We ran r2SCAN on AgAl4 [R-3m] and found that its lattice constant a is 2.873 Å, its lattice constant c is 33.97 Å, its density is 4.426 g/cm³ and its mean distance to the nearest neighbour is 2.804 Å.
We ran HSE06 on AuBaFSe [P4/nmm] and found that its formation energy is -2.07 eV/atom.
We ran WC+SOC on AuHfTi2 [P4/mmm] (constrained to the HfZr2Au lattice) and found that its density of states within about 0.2 eV of the Fermi level is 1.225 states/eV per atom and its mean Fermi velocity is 1.752 10⁵ m/s.
When BaCaCu4Si4 [Cmmm] (on the lattice of BaCaAu4Si4) is calculated with PBEsol (remark: without LO-TO splitting), the highest zone-center phonon is 282 cm-1.
When Ag4CsKRb2S4 [C2/m] (biaxially strained by +2% in the (100) plane, cell otherwise fixed) is calculated with GW (G₀W₀@r2SCAN), the calculated smallest direct gap is 1.263 eV.
We ran HSE06 on Al3LaNi2 [P6/mmm] and found that its elastic constant C33 is 189.1 GPa, its elastic constant C44 is 68.32 GPa, its Poisson's ratio (Hill average) is 0.257, its longitudinal speed of sound in a polycrystal is 5.891 km/s, its transverse speed of sound in a polycrystal is 3.368 km/s and its elastic Debye temperature is 434.8 K.
We ran HSE06 on InAl7N5P3 [Pm] and found that its calculated band gap is 0.96 eV.
When Al9LaSr2 [R-3m] is calculated with LDA, the volume is 20.7 Å³/atom.
When BeCu2F8Mg [P-1] is calculated with SevenNet-l3i5 (machine-learned potential), the bulk modulus is 80 GPa.
When As4Ge2HgMg [I-4] (under uniaxial strain of -2.4% in the [001] direction) is calculated with r2SCANh, the calculated band gap is 0.77 eV.
We ran r2SCAN on O2Sc [C2/m] and found that its formation energy is -3.15 eV/atom.
We ran vdW-DF3-opt1 on HfRu2Sb2Zr [P-4m2] and found that its volume is 20.6 Å³/atom.
We ran PET-OMat-S (machine-learned potential) on AsGaInN [Pmn21] and found that its lowest optical phonon at the zone centre (negative if imaginary) is 57.21 cm⁻¹.
We ran optB88-vdW on Cs2Y2MgZnSe6 [Amm2] (remark: doubtful: it includes the strain energy of another functional's geometry) and found that its energy of mixing from CsYZnSe3 and CsYMgSe3 in the Cmcm structure is 0.364 meV/atom.
When In5N3P2 [R-3m] is calculated with r2SCAN, the volume is 15.7 Å³/atom.
When EuAgSeF [P4/nmm] is calculated with PBEsol, the magnetic moment is 1.74 μB/atom.
We ran r2SCAN on Co2CuMnN [P4/mmm] and found that its magnetic moment is 1.32 μB/atom.
When Sr3Ca3As4P2 [P-62m] is calculated with PBEsol, the bulk modulus is 49 GPa.
When AsPSnZn [I212121] is calculated with PET-MAD-S 1.6+D3(BJ) (machine-learned potential), the shear modulus (Hill average) is 36.13 GPa, the Young's modulus (Hill average) is 91.26 GPa, the highest zone-centre vibration of the computed cell is 327.1 cm⁻¹, the Poisson's ratio (Hill average) is 0.263, the longitudinal speed of sound in a polycrystal is 4.687 km/s and the transverse speed of sound in a polycrystal is 2.658 km/s.
We ran PBEsol on HgBe3S2Se2 [Pmm2] and found that its shear modulus (Hill average) is 40.17 GPa, its Young's modulus (Hill average) is 102.9 GPa, its Poisson's ratio (Hill average) is 0.281, its longitudinal speed of sound in a polycrystal is 5.028 km/s and its transverse speed of sound in a polycrystal is 2.776 km/s.
When AuCo2Fe2Ti [Imm2] (biaxially strained by +2% in the (001) plane, cell otherwise fixed) is calculated with LDA (remark: doubtful), the density of states within about 0.2 eV of the Fermi level is 0.841 states/eV per atom, the spin polarisation near the Fermi level is -44.22 % and the largest spin moment on one atom is 2.309 μB.
We ran r2SCAN on In2N6Sc3Y [P2/m] and found that its formation energy is -1.35 eV/atom.
When IrNb6Pd [I4/mmm] is calculated with HSE06, the formation energy is -0.26 eV/atom.
When Mg2Sb2Sr [P-3m1] is calculated with WC, the calculated band gap is 1.13 eV.
When AlTe [R-3m] is calculated with LDA (VWN), the calculated band gap is 0.93 eV.
When InIr3 [Pm-3m] is calculated with PBEsol, the volume is 15.3 Å³/atom.
When Ta4Pd5Au [Cmmm] is calculated with r2SCAN, the density of states within about 0.2 eV of the Fermi level is 0.581 states/eV per atom.
When CsF6FrPb2 [Fm-3m] is calculated with PBEsol, the electron effective mass is 0.41 m_e.
When AuCaSnZn2 [I4mm] is calculated with HSE12s, the calculated band gap is 0.00 eV.
We ran LDA on NRhTi2 [R-3m] (remark: doubtful: it includes the strain energy of another functional's geometry) and found that its formation energy is -1.41 eV/atom.
We ran PET-OMat-S (machine-learned potential) on Heusler AlCo2Nb [Fm-3m] (under +3% shear between [001] and [110]) and found that its energy relative to the unstrained cell is 4.013 meV/atom and its shear stress is 3.220 GPa.
When CuKS [Cmcm] is calculated with PET-MAD-S 1.6 (machine-learned potential), the highest zone-centre vibration of the computed cell is 321.6 cm⁻¹.